With DFT-PBEsol, we obtain for Zr3MoC4 [C2/m] (+1.5% uniaxial strain along [001]) an electronic density of states near the Fermi level (within about 0.2 eV) of 0.354 states/eV per atom, an energy relative to the unstrained structure of 3.418 meV per atom and a uniaxial stress (tension positive) of 6.209 GPa.
Calculations on RhPd [P4/mmm] (-3.6% uniaxial strain along [110]) with SCAN yield an electronic density of states near the Fermi level (within about 0.2 eV) of 1.707 states/eV per atom, a mean carrier speed at the Fermi energy of 3.622 10⁵ m/s, an energy relative to the unstrained structure of 11.76 meV per atom and a uniaxial stress (tension positive) of -6.588 GPa.
Calculations on PdCdSb3 [I4mm] with rVV10 (remark: doubtful) yield an electronic density of states near the Fermi level (within about 0.2 eV) of 0.488 states/eV per atom.
Calculations on W2IrAg [Pmm2] with PW91 yield an electronic density of states near the Fermi level (within about 0.2 eV) of 0.678 states/eV per atom and a mean carrier speed at the Fermi energy of 3.917 10⁵ m/s.
With RPBE, we obtain for Ag5CuSn2 [Pm] (+1% uniaxial strain along [001]) an electronic density of states near the Fermi level (within about 0.2 eV) of 0.252 states/eV per atom.
Calculations on IrNi3Ge2Si2 [Pm] (+1% biaxial strain in the (001) plane) with DFT-PBEsol yield an electronic density of states near the Fermi level (within about 0.2 eV) of 0.293 states/eV per atom, an energy relative to the unstrained structure of 2.098 meV per atom and an avg. in-plane stress (+ = tension) of 2.700 GPa.
With PW91, we obtain for TaNb2C3 [Immm] an electronic density of states near the Fermi level (within about 0.2 eV) of 0.338 states/eV per atom.
Calculations on 2H-NbSe2 [P63/mmc] with GFN1-xTB (tight binding) (remark: doubtful: it relaxed to a cell whose proportions differ from the given one's by over 8%) yield an electronic density of states near the Fermi level (within about 0.2 eV) of 1.453 states/eV per atom.